Computed values

With SevenNet-0 (machine-learned potential), we obtain for Sc2InAl3Cu3O12 (Cm, no. 8) a bulk modulus K of 161 GPa.
With GFN1-xTB (tight binding), we obtain for ordered Si0.5Sn0.5 (Fm-3m, no. 225) an average volume per atom of 19.6 Å³/atom.
Calculations on Ga3PAsSb (P3m1, no. 156) with PET-MAD-S 1.6 (machine-learned potential) yield a bulk modulus K of 62 GPa.
Calculations on VW2NbS8 (Pmm2) with PBE+D3(BJ) (remark: doubtful) yield an average DOS within approximately ±0.4 eV of the Fermi level of 0.438 states/eV per atom, a spin polarisation of the electronic states near the Fermi level of -4.02 % and a max. atomic spin moment ms of 0.214 μ_B.
With MACE-MPA-0 (machine-learned potential), we obtain for ordered Sn0.5Si0.5O2 (C2, no. 5) (uniaxially strained by +2% along [001]) an average volume per atom of 19.0 Å³/atom.
With PBE, we obtain for Co6TiSiGe5 (P6mm, no. 183) (uniaxially strained by +1.5% along [0001]) a magnetization M of 0.00 Bohr magnetons per atom.
With PBEsol, we obtain for a 2D form of GeBi2Te4 (isotropic in-plane strain of +4%) a lowest zone-centre optic mode frequency (negative when imaginary) of 29.18 cm⁻¹.
Calculations on ordered CdS0.5Se0.5 (R3m, no. 160) with r²SCAN+D4 yield a reciprocal of the direction-averaged inverse hole effective mass of 0.312 m_e.